DFT results

theta-TaN, substitutional Pt impurity at the Ta site | RPBE (remark: not checked against measurements) | relaxation volume: 2.5 Å³ | dE_f/dε for biaxial strain in the (001) plane, tension positive: -129 meV/% | dE_f/dε (uniaxial stress ∥ [100], tensile ε > 0): -46 meV/%
one Zn atom on free-standing monolayer 1H-WSe2 with one Se vacancy in the upper face | RPBE on r²SCAN+rVV10 geometries (remark: not checked against measurements; a trap on the path costs more to leave) | penetration barrier from above, relative to the landing site: 4.38 eV | permeation barrier through the sheet from the lower side, relative to the adsorption site where the atom lands: 4.40 eV
pristine W(110), reaction ZrCp(NMe2)3 → C11H22N3Zr* + H* (by C-H scission; ZrCp(NMe2)3 = (cyclopentadienyl)tris(dimethylamido)zirconium), 1.13 nm² supercell | r²SCAN+rVV10 (remark: not checked against measurements) | ΔE_rxn (separated reactants → adsorbed products): -4.64 eV
Si(100)-p(2×2) (clean, buckled dimers), surface Si atom (bonded to 3 Si, and to O of the adsorbate; 0.5 Å below the adsorbate-free surface's top heavy atom) beside intact adsorbed H2O, at a coverage of 0.85/nm² | r²SCAN+rVV10 | shortest Si–Si bond: 2.35 Å | longest Si–Si bond length: 2.39 Å | Si–O(ads) bond length: 1.96 Å
α-quartz SiO2, substitutional S impurity at the O site, spin state with total moment 1 μB for defect charge +1 and 0 μB for defect charge 0 | HISS (remark: such values missed their lab check) | PL FWHM (0 K, electron capture, initial charge +1): 0.67 eV | emission FWHM at 0 K for hole capture in charge state 0: 0.65 eV
amorphous In-Ga-Zn oxide (In:Ga:Zn = 5:1:6), Zn atom (bonded to 4 O at 1.95 to 1.99 Å), defect-free, quenched sample 4 | r2SCAN (remark: such values missed their lab check; a learned potential made the glass; the sign means little, as η is near 1) | zinc-67 quadrupolar coupling C_Q: 13.2 MHz | electric field gradient asymmetry parameter: 0.93
bare m-HfO2(001) + 0.9 HBr(ads)/nm² in a rearranged geometry, 1.05 nm² surface cell | r²SCAN+rVV10 | back-bond scission count per cell: 0.0
aqueous-phase Si–Cl hydrolysis of Si(OH)3-Cl by H2O, +3 explicit H2O, pure H2O, associative | ωB97M-V/C-PCM//B3LYP-D4 (remark: this method missed its lab check) | largest free energy barrier at 25 °C measured from the reactants or any preceding minimum: 40.1 kJ mol⁻¹ | log10 of the per-bond transition state theory rate in s⁻¹ at 25 °C in pure H2O: 5.8
tetragonal ZrO2 (P42/nmc) with cation sites 3.12% occupied by Sn and O sites 3.12% vacant, uncompensated, relaxed lattice parameters and positions (zero stress), one Zr31SnO62 SQS, no configurational averaging | r²SCAN+rVV10 | effective coordination number (ECN) of Sn: 3.7 | average bond length of Sn: 2.331 Å | effective coordination number (ECN) of Zr: 6.5 | average bond length of Zr: 2.147 Å | effective coordination number (ECN) of O: 3.3 | average bond length of O: 2.150 Å
one Sb atom on a free-standing graphene monolayer with a divacancy and 4 substitutional N at its rim | RPBE on r²SCAN+rVV10 geometries (remark: the same calculation in r2SCAN+rVV10 missed its lab check) | E_bind at the most favourable binding site, free-atom reference, positive when bound: 2.60 eV | saddle-point energy for permeation relative to the free atom: 0.70 eV | most favourable site energy, adatom on the perfect sheet taken as zero: -2.69 eV | ΔETS for passing through the sheet (ref. adatom on pristine sheet): 0.61 eV
Si3N4, PKA on the Si sublattice, β-Si3N4 structure, PKA coordinated by 4 N, 182-atom supercell, 0 K, recoil direction [-0.11 -0.13 0.24 1], 23° from the direction to a bonded neighbor, impact parameter 0.7 Å with the N atom 1.6 Å ahead, single trajectory at a PKA energy of 56.3 eV | HSE06 on r²SCAN geometries (remark: not checked against measurements) | total formation energy of the relaxed residual defects: 10.37 eV
wurtzite GaN (P63mc), Al on Ga's site next to O on N's site, charge +1, atom: Al with 3 N at 1.87 to 1.88 Å and 1 O at 1.90 Å, part of the defect | HSE06 ΔSCF on r²SCAN geometries (remark: such values missed their lab check, which had only other elements) | ΔEB(Al 2p) relative to Al_Ga (q = 0): 0.94 eV
Ge (Fd-3m), PKA on the Ge sublattice, PKA bonded to 4 Ge, 144-atom supercell, T = 0 K, recoil about 3° off [110] and 37° from the direction to a bonded neighbor, impact parameter 0.2 Å with the Ge atom 4.0 Å ahead, single trajectory at a PKA energy of 32.6 eV | r²SCAN molecular dynamics | number of germanium vacancies remaining: 1 | number of surviving interstitials, off-site atoms and antisites: 1 | number of atoms that replaced another atom of the same element: 1 | final PKA distance d_final from its starting site: 7.3 Å
ZrB2 (P6/mmm), AlB2 prototype, fully relaxed shear in the (0001)[1-100] slip system | r2SCAN | Cauchy shear stress τ under 21% shear deformation: 39.9 GPa
a-Al2O3 (7.2 OH/nm²), MoO2Cl2 adsorbed on a full inhibitor layer of hexamethyldisilazane (bound by SiMe3(NHSiMe3) + H* → SiC3H9* + SiC3H11N; 2.7 per nm²), cell footprint 1.11 nm², gas pressure set to 10 Pa | transition-state theory on optB88-vdW//r²SCAN+rVV10 (remark: not checked against measurements; one patch of a glass that a learned potential made; the slab has a lower form; with estimated vibrations) | log10 of the equilibrium site occupancy (fraction of sites) by the intact molecule at 400 °C, neglecting reactions: -9.4
gas-phase dissociative electron attachment e⁻ + ZnEt(nBu) → ZnEt⁻ + nBu | ωB97M-V//ωB97X-D3(BJ) (remark: not checked against measurements) | Eth (thermochemical, 0 K): 2.10 eV